Computed values

Crystal, System, Method, Remark, "As 3d5/2 core ionization energy (relative to the vacuum level of the surface with no adsorbate, calibrated using one experimental peak) [eV]"
bare GaAs(110), "surface As atom (bonded to 3 Ga, and to C of the adsorbate; 0.4 Å below the adsorbate-free surface's top heavy atom) beside intact adsorbed hexafluoroacetylacetone (enol), coverage 0.74 per nm²", HSE06 ΔSCF on r2SCAN+rVV10 geometries, "its lab check passed, but had no case like this; its calibration, in a metal, may not carry over", 46.34